Calculations on the reaction N2H4* → NH2NH* + H* on Rh(211) precovered with 2.8 CH2CHCH2 per nm² (1.07 nm² cell) with harmonic transition-state theory on r²SCAN+rVV10//rev-vdW-DF2 (remark: the same calculation in rev-vdW-DF2 missed its lab check on clean surfaces' barriers; the slab's lower magnetic state isn't used) yield a log10 of the forward rate constant in s⁻¹ (200 °C) of 6.8, a log10 of the forward rate constant in s⁻¹ (300 °C) of 7.9 and a log10 of the forward rate constant in s⁻¹ (400 °C) of 8.7.
With harmonic transition-state theory on r²SCAN+rVV10//rev-vdW-DF2, we obtain for the dissociation step *RuCl2(CO)3 → *RuCl2(CO)2 + *CO on Zn/Ru(0001) with 15.7 Zn atoms per nm² already on the surface (1.02 nm² cell) (remark: the same calculation in rev-vdW-DF2 missed its lab check on clean surfaces' barriers; it may split as it lands; may be too fast, as any rise to the separated fragments isn't counted) a log10 of the forward rate constant in s⁻¹ (200 °C) of 1.7, a log10 of the forward rate constant in s⁻¹ (300 °C) of 3.7 and a log10 of the forward rate constant in s⁻¹ (400 °C) of 5.1.
Calculations on the reaction Ir(CH2CHCHCH2)(Cp)* → Ir(cyclo[CCHCHCHCH])(CH2CHCHCH2)* + H* on Ir(211) with harmonic transition-state theory on optB88-vdW//rev-vdW-DF2 (remark: the same calculation in rev-vdW-DF2 missed its lab check on barriers) yield a log10 of the forward rate constant in s⁻¹ (200 °C) of 10.7, a log10 of the forward rate constant in s⁻¹ (300 °C) of 11.2 and a log10 of the forward rate constant in s⁻¹ (400 °C) of 11.5.
With harmonic transition-state theory on optB88-vdW//rev-vdW-DF2, we obtain for Ru(CH3)Cl3* → RuCl3* + CH3* on Al/Ru-terminated RuAl(110) (remark: the same calculation in rev-vdW-DF2 missed its lab check on barriers) a log10 of the forward rate constant in s⁻¹ (200 °C) of 6.1, a log10 of the forward rate constant in s⁻¹ (300 °C) of 7.4, a log10 of the forward rate constant in s⁻¹ (400 °C) of 8.3 and a log10 of the backward rate constant in s⁻¹ (300 °C, per site at unit coverages) of 11.1.